Simulation summary

When the O_i–P_Mo defect pair in Mo (Im-3m, No. 229) (supercell, N_sites = 108) is calculated with RPBE on rescaled r²SCAN geometries (remark: not checked against measurements; the interaction reaches far, so further shells and periodic images may matter; only an order of magnitude, with no vibrational entropy), the common logarithm of the equilibrium pair formation constant at 100 °C (pairs over the product of unbound solutes, each normalised per host atom, at infinite dilution) is 10.4 and the common logarithm of the equilibrium pair formation constant at 400 °C (pairs over the product of unbound solutes, each normalised per host atom, at infinite dilution) is 6.0. When the Si-N pair (Si on Ru's site and interstitial N) in Ru (P63/mmc) (96-site supercell) is calculated with PBEsol on rescaled r²SCAN geometries (remark: not checked against measurements; the interaction reaches far, so further shells and periodic images may matter; only an order of magnitude, with no vibrational entropy), the common logarithm of the equilibrium pair formation constant at 100 °C (pairs over the product of unbound solutes, each normalised per host atom, at infinite dilution) is 6.4 and the common logarithm of the equilibrium pair formation constant at 400 °C (pairs over the product of unbound solutes, each normalised per host atom, at infinite dilution) is 3.9. When the substitutional-interstitial Al-O pair (Al on the W site) in W (Im-3m, No. 229) (supercell, N_sites = 108) is calculated with r2SCAN (remark: not checked against measurements; the interaction reaches far, so further shells and periodic images may matter; only an order of magnitude, with no vibrational entropy), the common logarithm of the equilibrium pair formation constant at 100 °C (pairs over the product of unbound solutes, each normalised per host atom, at infinite dilution) is 20.8 and the common logarithm of the equilibrium pair formation constant at 400 °C (pairs over the product of unbound solutes, each normalised per host atom, at infinite dilution) is 11.5. When the substitutional Ta-F pair (both on Cu sites) in Cu (Fm-3m, No. 225) (supercell, N_sites = 108) is calculated with RPBE on rescaled r²SCAN geometries (remark: not checked against measurements; the interaction reaches far, so further shells and periodic images may matter; only an order of magnitude, with no vibrational entropy), the common logarithm of the equilibrium pair formation constant at 100 °C (pairs over the product of unbound solutes, each normalised per host atom, at infinite dilution) is 7.8 and the common logarithm of the equilibrium pair formation constant at 400 °C (pairs over the product of unbound solutes, each normalised per host atom, at infinite dilution) is 4.3. When the O_Ni–O_Ni pair (both O atoms off-center) in NiSi (Pnma, No. 62) (structure type: MnP, supercell size: 96 sites) is calculated with r2SCAN (remark: not checked against measurements; may include binding to the vacancy beside O; the two sharing one site, which wasn't tried, may be lower; only an order of magnitude, with no vibrational entropy), the common logarithm of the equilibrium pair formation constant at 100 °C (pairs over the product of unbound solutes, each normalised per host atom, at infinite dilution) is 22.7 and the common logarithm of the equilibrium pair formation constant at 400 °C (pairs over the product of unbound solutes, each normalised per host atom, at infinite dilution) is 12.8. When the H-O interstitial pair in Nb (Im-3m, No. 229) (supercell, N_sites = 108) is calculated with PBEsol on rescaled r²SCAN geometries (remark: not checked against measurements; only an order of magnitude, with no vibrational entropy), the common logarithm of the equilibrium pair formation constant at 100 °C (pairs over the product of unbound solutes, each normalised per host atom, at infinite dilution) is 1.1 and the common logarithm of the equilibrium pair formation constant at 400 °C (pairs over the product of unbound solutes, each normalised per host atom, at infinite dilution) is 0.9. We ran RPBE on rescaled r²SCAN geometries on the substitutional-interstitial Mn-O pair (Mn on the Al site) in Al (Fm-3m, No. 225) (supercell, N_sites = 108) (remark: not checked against measurements; may not be converged with the k-mesh; only an order of magnitude, with no vibrational entropy) and found that its common logarithm of the equilibrium pair formation constant at 100 °C (pairs over the product of unbound solutes, each normalised per host atom, at infinite dilution) is 1.4 and its common logarithm of the equilibrium pair formation constant at 400 °C (pairs over the product of unbound solutes, each normalised per host atom, at infinite dilution) is 1.3.